Simulation summary

| Compound | Space group | Case | Method | Density of states within about 0.4 eV of the Fermi energy [states/eV per atom] |
|---|---|---|---|---|
| Zn-Sn-Bi compound ZnSnBi2 | No. 122 | - | PBEsol | 0.155 |
| Co2ZrSi2 (cobalt zirconium silicide) | No. 139 | In at the Co position, 1/10 substitution | LDA | 0.634 |